Computed values

r²SCAN predicts that 6H-perovskite Ba3CaRu2O9 (10-10) (outermost layer 2 Ba (out of Ba2Ru2), subsurface 2 O, 2 O, 2 Ru (out of Ba2Ru2) and 4 O, from the bulk band edges) has a conduction band minimum below the vacuum level of 2.12 eV. r2SCAN+rVV10 gives a random alloy of Hf0.762Cr0.238Se2 (space group P-3m1) a mean Hf–Se NN distance of 2.66 Å and a mean Cr–Se NN distance of 2.56 Å. r²SCAN gives Ti4N (110) (space group Cmmm, no. 65) (outermost layer Ti, subsurface Ti and N) an outward shift δz of outer Ti atoms with respect to mid-slab of 0.26 Å. HSE predicts that the F_O-H_i complex in wurtzite BeO (space group P63mc, no. 186) (remark: some electrons of F_O–H_i(-4) may be the host's own; F_O–H_i(-4) may not be converged) has a transition level (-2/-4) above E_v of 9.06 eV and a transition level (-2/-4) below E_c of 0.52 eV. r2SCAN+U gives the neutral V_F defect in BaNiF4 (space group Cmc21, no. 36) (Wyckoff position 4a at (0, 0.33, 0.77), F-rich limit) a Δμ_tot of 1 Bohr magnetons. HSE gives a disordered solid solution of ZnAl1.5In0.5Te4 (space group I-4, no. 82) a computed VBM–CBM gap of 2.16 eV. r²SCAN predicts that a disordered solid solution of SrRu0.25Ti0.75O3 (space group Pm-3m, no. 221) has a mean Ti–O NN distance of 1.96 Å and a mean Ru–O NN distance of 1.97 Å. HSE predicts that vacancy-mediated Sr diffusion on the Hf sublattice in HfO2 (space group Pca21, no. 29) (polar orthorhombic, charge state -6) has a migration barrier height along [0 0 1] of 2.84 eV and a highest transition-state energy among solute hops of 2.84 eV. HSE predicts that CuAlTe2 (101) (space group I-42d, no. 122) (outermost layer Te, subsurface Al, from the bulk band edges) has an ionisation energy of 5.40 eV. r²SCAN gives BiCu3S4 (110) (space group I-42m, no. 121) (outermost layer a half layer of S, subsurface 2 Cu) a WF of 5.61 eV. r²SCAN predicts that La3Co2Al3 (20-1) (space group C2/m, no. 12) (outermost layer a half layer of La, subsurface La and Al) has a directionally averaged tensile surface stress of 1.0 N/m. r²SCAN predicts that K2VO2F3 (100) (space group Pnma, no. 62) (outermost layer a half layer of F, subsurface KF) has a surface formation energy of 0.34 J m⁻². r2SCAN with HSE06 band edges predicts that the Si_B defect in Sr3B2S6 (space group C2/c, no. 15) has a spectral width of the emission at room temperature (h⁺ capture, initial q = 0) of 0.59 eV. HSE gives AgPdAuF6 (101) (space group P42nm, no. 102) (outermost layer AgF, subsurface F, from the bulk band edges) a conduction band minimum below the vacuum level of 7.02 eV. HSE gives KTl2PO4 (space group Pmn21) a computed monolayer band gap of 3.88 eV. r2SCAN with HSE06 band edges predicts that the C_O defect in scheelite-type BaMoO4 (space group I41/a, no. 88) (remark: further charges may be stable) has a double donor level (+2/+1) above E_v of 2.95 eV, a double donor level (+2/+1) below E_c of 2.64 eV, a donor level (+1/0) above E_v of 3.46 eV, a donor level (+1/0) below E_c of 2.13 eV, an acceptor level (0/-1) above E_v of 3.92 eV and an acceptor level (0/-1) below E_c of 1.66 eV.